DFT results

Te(10-10) covered by NiF2(100) was studied in r2SCAN+rVV10, where its separation work equals 0.414 J m⁻², its smallest cross-interface atomic separation equals 2.98 Å and its interface dipole potential step ΔV equals 1.08 eV.
MoSe2(0001) covered by Rb2O(100), fit 2 was studied in r2SCAN+rVV10, where its separation work equals 0.393 J m⁻², its smallest cross-interface atomic separation equals 3.36 Å and its interface dipole potential step ΔV equals -2.87 eV.
Cu(110) covered by NbPd3(112), fit 4 was studied in r2SCAN+rVV10, where its separation work equals 3.56 J m⁻², its smallest cross-interface atomic separation equals 2.48 Å and its contact potential difference Φ(film) − Φ(substrate) equals 0.366 eV.
Within r2SCAN+rVV10, Ge(100) covered by RuS2(100) is found to have a separation work of 1.52 J m⁻², a smallest cross-interface atomic separation of 2.47 Å and an interface dipole potential step ΔV of 0.378 eV.
Within r2SCAN+rVV10, I4/mmm TiGa3(112) on I4/mmm TiAl3(112) is found to have a separation work of 3.38 J m⁻², a smallest cross-interface atomic separation of 2.65 Å and a contact potential difference Φ(film) − Φ(substrate) of -0.0881 eV.
Sr3V2O8(0001) covered by WSe2(0001) was studied in r2SCAN+rVV10, where its separation work equals 0.386 J m⁻², its smallest cross-interface atomic separation equals 3.32 Å and its interface dipole potential step ΔV equals 0.427 eV.
TlCl(110) covered by La2O2Te(103) was studied in r2SCAN+rVV10, where its separation work equals 0.645 J m⁻², its smallest cross-interface atomic separation equals 2.62 Å and its interface dipole potential step ΔV equals -0.0713 eV.
Within r2SCAN+rVV10, Fm-3m TaN(100) on Fm-3m NbC(100) is found to have a separation work of 3.68 J m⁻², a smallest cross-interface atomic separation of 2.20 Å and a contact potential difference Φ(film) − Φ(substrate) of -0.581 eV.